{"formula": "ferroelectric orthorhombic HfO2", "case": "Ta-for-Hf substitution, charge -1, spin 1, about C1 symmetry, nucleus: O with 3 Hf at 2.03 to 2.14 Å, 3.54 Å from the atom with the most spin", "xc": "PBEsol on HSE06 geometries", "remark": "the electron may be partly the host's own", "isotropic ¹⁷O hyperfine constant A_iso [MHz]": -5.37, "¹⁷O dipolar hyperfine coupling T (A∥ = a_iso + 2T) [MHz]": -0.96, "¹⁷O nuclear quadrupole coupling e²Qq/h [MHz]": 1.41, "Voronoi spin population of the atom [electrons]": 0.027}
{"formula": "alpha-Al2O3", "case": "Os-for-Al substitution, charge +1, spin 1, about C1 symmetry, nucleus: O with 3 Al at 1.85 to 2.00 Å and 1 Os at 1.99 Å, 1.99 Å from the atom with the most spin", "xc": "DD-PBE0 on HSE06 geometries", "remark": "not fully relaxed", "isotropic ¹⁷O hyperfine constant A_iso [MHz]": -2.32, "¹⁷O dipolar hyperfine coupling T (A∥ = a_iso + 2T) [MHz]": -4.67, "Voronoi spin population of the atom [electrons]": 0.056}
{"formula": "alpha-quartz SiO2", "case": "Mg–S complex (Mg_Si–S_O), charge -1, spin 1/2, about C1 symmetry, nucleus: O with 2 Si at 1.61 Å, 3.04 Å from the atom with the most spin", "xc": "DD-PBE0 on HSE06 geometries", "isotropic ¹⁷O hyperfine constant A_iso [MHz]": -4.90, "¹⁷O dipolar hyperfine coupling T (A∥ = a_iso + 2T) [MHz]": -3.68, "¹⁷O nuclear quadrupole coupling e²Qq/h [MHz]": -5.45, "Voronoi spin population of the atom [electrons]": 0.021}
{"formula": "monoclinic ZrO2", "case": "Cl–Nb complex (Cl_O–Nb_Zr), charge 0, spin 1, on the O site with 3 Zr at a mean 2.09 Å, about C1 symmetry, nucleus: O with 3 Zr at 2.14 to 2.22 Å and 1 Nb at 2.18 Å, 2.18 Å from the atom with the most spin", "xc": "r2SCAN on HSE06 geometries", "remark": "in a test radical the isotropic part was over 25% off the all-electron value", "isotropic ¹⁷O hyperfine constant A_iso [MHz]": -3.06, "¹⁷O dipolar hyperfine coupling T (A∥ = a_iso + 2T) [MHz]": 2.04}
{"formula": "ordered Hf0.5Zr0.5O2", "sg": "Pc", "case": "Al–La complex (Al_Hf–La_Hf), polar orthorhombic phase, Hf and Zr in alternate (001) planes, charge -1, spin 1/2, about C1 symmetry, nucleus: O with 1 Al at 1.88 Å, 1 Zr at 2.28 Å and 1 La at 2.60 Å, with the most spin", "xc": "PBEsol on HSE06 geometries", "remark": "this charge is never the stable one", "isotropic ¹⁷O hyperfine constant A_iso [MHz]": -38.1, "¹⁷O dipolar hyperfine coupling T (A∥ = a_iso + 2T) [MHz]": -79.6, "¹⁷O nuclear quadrupole coupling e²Qq/h [MHz]": -7.67, "Voronoi spin population of the atom [electrons]": 0.526}
{"formula": "β-Ga2O3", "case": "Ca–Sn complex (Ca_Ga–Sn_Ga), charge +1, spin 1/2, on the Ga site with 6 O at a mean 2.00 Å and the Ga site with 6 O at a mean 2.00 Å, about C1 symmetry, nucleus: O with 3 Ga at 1.84 to 1.97 Å, 2.78 Å from the atom with the most spin", "xc": "HSE06", "isotropic ¹⁷O hyperfine constant A_iso [MHz]": -14.4, "¹⁷O dipolar hyperfine coupling T (A∥ = a_iso + 2T) [MHz]": -12.0, "¹⁷O nuclear quadrupole coupling e²Qq/h [MHz]": 4.14, "asymmetry parameter of the electric-field-gradient (EFG) tensor": 0.52, "Voronoi spin population of the atom [electrons]": 0.067, "site-projected net spin of s character (PAW sphere) [electrons]": 0.002}
{"formula": "MgO", "sg": "Fm-3m", "case": "Ti–vacancy complex (Ti_Mg–V_O), charge +1, spin 1/2, about C2v symmetry, nucleus: O with 5 Mg at 2.11 to 2.12 Å and 1 Ti at 2.13 Å, 2.13 Å from the atom with the most spin", "xc": "HSE06", "isotropic ¹⁷O hyperfine constant A_iso [MHz]": -1.96, "¹⁷O dipolar hyperfine coupling T (A∥ = a_iso + 2T) [MHz]": -3.01, "Voronoi spin population of the atom [electrons]": 0.024, "l = 1 component of the spin population in the atom's PAW sphere [electrons]": 0.008}
{"formula": "hafnon (HfSiO4)", "case": "N–Si complex (N_O–Si_Hf), charge -2, spin 1/2, about C1 symmetry, nucleus: O with 1 Si at 1.60 Å and 1 Hf at 2.01 Å, 2.55 Å from the atom with the most spin", "xc": "PBEsol on HSE06 geometries", "isotropic ¹⁷O hyperfine constant A_iso [MHz]": -13.7, "¹⁷O dipolar hyperfine coupling T (A∥ = a_iso + 2T) [MHz]": -3.34, "¹⁷O nuclear quadrupole coupling e²Qq/h [MHz]": -3.15, "Voronoi spin population of the atom [electrons]": 0.029}